Calculated properties

ordered Hf₀.₅Zr₀.₅O₂ (space group No. 7), manganese at the hafnium position (MnHf), polar orthorhombic phase, Hf and Zr in alternate (001) planes, charge -1, spin 2, about C1 symmetry, nucleus: Hf with 7 O at 2.04 to 2.28 Å, 3.69 Å from the atom with the most spin, mean of 2 alike by hybrid DFT (HSE06) (remark: hardly checked against measurements for such a metal; the isotropic part lacks core polarization) -> smallest-magnitude principal value of the ¹⁷⁷Hf hyperfine tensor 0.44 MHz, intermediate-magnitude principal value of the ¹⁷⁷Hf hyperfine tensor 0.55 MHz, principal component of A(¹⁷⁷Hf) with the largest absolute value 0.85 MHz
Co substituting for Ir at the coincidence interface of IrAl(110) with O-terminated α-quartz SiO2(0001), one solute atom per 1.27 nm², matched at 10:6 surface cells, rotated by 0°, SiO2 strained by 1.4% and -0.6% by DFT (r2SCAN) (remark: not checked against measurements; an idealized interface, with no sites tried inside the SiO2; the partner has distorted; the host has moments that may be an artifact; the conductor would break within itself first; the fracture surfaces are metastable; the bare oxygen-rich face may have a lower form) -> surface segregation energy of a substitutional solute from bulk IrAl onto the IrAl fracture surface (< 0 when bound) -0.88 eV
volume diffusion of Re in BCC Mo by DFT (PBEsol) (remark: the same calculation in r2SCAN missed its lab check) -> energy of substitutional Re relative to the lowest-energy Re configuration there 0.00 eV, energy difference between the substitutional Re–vacancy pair on Mo sites and the most stable state of Re there 2.83 eV
gaseous MoBrCl3 by PBE0-D3(BJ)//ωB97X-D3(BJ) (remark: the singlet is spin-contaminated, so the true gap may be twice this) -> spin-state splitting (singlet minus triplet) 35.0 kJ mol⁻¹
Cu2Al3 (space group P-3m1), free-standing 1.06 nm diameter [2-1-10] nanowire, 25 atoms per repeat, as Al15Cu10, 300 K, current along the wire, by projection on atomic spheres by DFT (r2SCAN) (remark: magnetic here, unlike the bulk, perhaps spuriously; not relaxed again in its lowest spin state; another spin state competes) -> fraction of the ballistic conductance carried by undercoordinated atoms 74.0 %
hexagonal La2O3 (space group P-3m1), F on O's site next to Hf on La's site, charge -1, spin 1/2, on the O site with 6 La at a mean 2.73 Å, about C1 symmetry, nucleus: La with 7 O at 2.39 to 2.99 Å, 3.75 Å from the atom with the most spin by r2SCAN on HSE06 geometries (remark: the cell is far too small for this state; the isotropic part lacks core polarization) -> ¹³⁹La Fermi contact hyperfine coupling 28.6 MHz, axial component T of the ¹³⁹La A-tensor (A∥ = a_iso + 2T) 8.73 MHz
cyclo-C(CH₃)CH₂CH₂CH₂CH₂ adsorbed on Rh(100) by r2SCAN+rVV10//rev-vdW-DF2 (remark: the same calculation in rev-vdW-DF2 missed its lab check) -> ΔE_form (ref. CH₄(g) and H₂(g)) 4.01 eV
amorphous indium gallium zinc oxide with an atomic ratio of In:Ga:Zn = 10:1:1, In atom (bonded to 6 O; 3.86 Å from the defect) at interstitial H (charge +1; as a hydroxyl; nearest metals Zn at 2.5 Å, In at 2.8 Å, In at 2.9 Å, In at 2.9 Å and In at 3.0 Å) by LAK on r2SCAN geometries (remark: such values missed their lab check, which had only other elements; a learned potential made the glass) -> nuclear quadrupole interaction constant C_Q(¹¹⁵In) -258 MHz
quartz (silica) (space group No. 154), germanium-gallium pair (GeSi–GaSi), charge +1, spin 1, about C1 symmetry, nucleus: O with 2 Si at 1.59 to 1.64 Å, 4.09 Å from the atom with the most spin by DD-PBE0 on HSE06 geometries -> a_iso(¹⁷O) -6.62 MHz, ¹⁷O dipolar hyperfine coupling T (A∥ = a_iso + 2T) -5.20 MHz, quadrupolar coupling constant χ of oxygen-17 -5.02 MHz, net spin within the atom's Voronoi cell 0.052 electrons
hydroxylated α-Al₂O₃(0001), with 15.3 bridging OH per nm², reaction O-H* + (O)2Zr(NEtMe)2* → (O)3Zr(NEtMe)* + HNEtMe (later ligand exchange; following O-H* + Zr(NEtMe)4 → O-Zr(NEtMe)3* + HNEtMe and then O-H* + O-Zr(NEtMe)3* → (O)2Zr(NEtMe)2* + HNEtMe; the grafted Zr is bonded to two O and one OH of the surface), 1.37 nm² surface cell by rev-vdW-DF2//r2SCAN+rVV10 (remark: r2SCAN+rVV10 missed its lab check on barriers) -> activation energy E_a 0.08 eV, E_a,rev (from adsorbed products) 0.72 eV, overall E_a (max. rise from any state to a later state, incl. desorption) 0.80 eV
non-crystalline In-Zn oxide of metal composition In:Zn = 1:5, Zn atom (bonded to 4 O; 3.40 Å from the defect) at an O vacancy (charge +2; the missing O was bonded to 2 In and 2 Zn; nearest metals In at 2.4 Å, In at 2.5 Å, Zn at 2.6 Å, Zn at 2.6 Å and Zn at 3.4 Å) by LAK on r2SCAN geometries (remark: such values missed their lab check; a learned potential made the glass) -> electric quadrupole interaction constant C_Q(⁶⁷Zn) 19.1 MHz
WOCl4 adsorbed on bare monoclinic ZrO2(-111), coverage 0.75 per nm², intact by r2SCAN+rVV10 (remark: partly dissociated, with a bond stretched by over 18%) -> shortest Cl_ads–Zr_surf bond distance 2.59 Å, shortest W_ads–O_surf bond distance 1.85 Å, largest Δd(W-Cl) on adsorption 0.412 Å, largest Δd(W-O) on adsorption 0.018 Å
dissociation of adsorbed Co(CH₂CHCH₂)(CO)₃ into adsorbed Co(CH₂CHCH₂)(CO)₂ and CO on the Co/Si-terminated CoSi(100) surface bearing 2.6 CH₂CHCH₂ per nm², 1.56 nm² surface supercell by harmonic transition-state theory on RPBE//rev-vdW-DF2 (remark: the barrier may be too high, as the path starts above the reactants' lowest state; may be too fast, as any rise to the separated fragments isn't counted; the reactant is unbound in this method, so this means little) -> 200 °C forward rate constant, log10(k/s⁻¹) 7.4, 300 °C forward rate constant, log10(k/s⁻¹) 8.5, 400 °C forward rate constant, log10(k/s⁻¹) 9.3
amorphous In-Zn oxide (In:Zn = 1:3), O atom (of a hydroxyl; neighbours Zn at 2.03 Å (which has 4 O), Zn at 2.11 Å (3 O), Zn at 2.16 Å (4 O); H at 0.969 Å; 0.97 Å from the defect) at interstitial H (charge -1; as a hydroxyl; nearest metals Zn at 2.4 Å, Zn at 2.4 Å, Zn at 2.7 Å, Zn at 2.8 Å and Zn at 2.9 Å) by HSE06 ΔSCF on r2SCAN geometries (remark: a learned potential made the glass; it may ionize in a larger cell; metals trap two of the electrons, and in HSE06 such forms are almost never as stable as charge +1; includes a lasting rearrangement of the glass; without the cell's charged background, about 0.2 eV higher per unit of positive charge) -> O 1s binding energy relative to the average for oxygen in the defect-free film 1.46 eV
non-crystalline In-Ga oxide of metal composition In:Ga = 1:5, Ga atom (bonded to 4 O; 3.68 Å from the defect) at an O vacancy (charge 0; the missing O was bonded to 3 Ga; nearest metals Ga at 1.4 Å, Ga at 1.8 Å, Ga at 2.2 Å, Ga at 3.4 Å and Ga at 3.4 Å) by LAK on r2SCAN geometries (remark: such values missed their lab check; a learned potential made the glass) -> ⁷¹Ga quadrupole coupling constant (C_Q) 11.1 MHz
gaseous AlOI, name: iodooxoaluminium by binary-encounter-Bethe (BEB) theory on G0W0 levels//ωB97X-D3(BJ) (remark: not checked against measurements) -> ⟨σ_ion v⟩ for Maxwellian electrons at kT_e = 2 eV 3.4e-16 m³/s, ⟨σ_ion v⟩ for Maxwellian electrons at kT_e = 3 eV 2.8e-15 m³/s, ⟨σ_ion v⟩ for Maxwellian electrons at kT_e = 5 eV 1.7e-14 m³/s, ⟨σ_ion v⟩ for Maxwellian electrons at kT_e = 10 eV 8e-14 m³/s